DFT results

HfO2 in the polar orthorhombic Pca2_1 structure with Al replacing 3.12% and Gd replacing 3.12% of the cations, charge-balanced by vacancies on 1.56% of the O sites (stress-free, Hf30AlGdO63 SQS supercell, one configuration) was studied in DFT-HSE06 (remark: not checked against measurements), where its Hill bulk modulus equals 200 GPa and its Hill shear modulus equals 104 GPa.
the reaction 33/2 Mo(s) + MoHCp(CO)3(g) → 8 Mo2C(s) + 3/2 MoO2(s) + 3 H2(g) was studied in rev-vdW-DF2 (remark: this method missed its lab check, putting depositions too far uphill), where its electronic reaction energy equals -9.75 eV, its reaction free energy with each gas at 1 bar (200 °C) equals -10.88 eV, its reaction free energy with each gas at 1 bar (300 °C) equals -10.96 eV and its reaction free energy with each gas at 1 bar (400 °C) equals -11.05 eV.